Simulation summary

At the rev-vdW-DF2 level, the band of the antisymmetric deformation of CH3 bonded to Si (6 modes per cell) at the reacting site after the step O-H* + SiMe3(NMe2) → O-SiMe3* + HNMe2 on α-quartz SiO2(10-10) with 7.6 vicinal silanols per nm² (1.3 nm² cell) (remark: such values missed their lab check in r2SCAN+rVV10; the product may have lower forms) shows an intensity-weighted centroid of the harmonic frequencies of 1414 cm-1.